Simulation summary

oxygen adlayer on an Al(111) slab strained by +0.8%
functional: r2SCAN (VASP)
adsorption energy of oxygen at a coverage of 1/4 ML: -4.46 eV
E_ads(O) from 1/4 to 1/2 ML: -5.02 eV
incremental adsorption energy of O from 1/2 to 1 ML coverage: -5.39 eV
Δφ(θ = 1/4 ML): 0.24 eV
ω_⊥ of adsorbed O at θ = 1/4 ML: 399 cm^-1

oxygen on Ir(111) at +1% strain
functional: PET-MAD (a learned potential)
adsorption energy of oxygen at a coverage of 1/4 ML: -2.79 eV
E_ads(O) from 1/4 to 1/2 ML: -2.44 eV
incremental adsorption energy of O from 1/2 to 1 ML coverage: -1.27 eV
ω_⊥ of adsorbed O at θ = 1/4 ML: 462 cm^-1

oxygen on Re(0001) at -2% strain
functional: PET-MAD (a learned potential, free layers: 4, layers: 8)
adsorption energy of oxygen at a coverage of 1/4 ML: -4.66 eV
E_ads(O) from 1/4 to 1/2 ML: -4.57 eV
incremental adsorption energy of O from 1/2 to 1 ML coverage: -3.76 eV
ω_⊥ of adsorbed O at θ = 1/4 ML: 541 cm^-1

oxygen on Mo(110) at -4% strain
functional: r2SCAN (our DFT code)
adsorption energy of oxygen at a coverage of 1/4 ML: -4.29 eV
E_ads(O) from 1/4 to 1/2 ML: -3.93 eV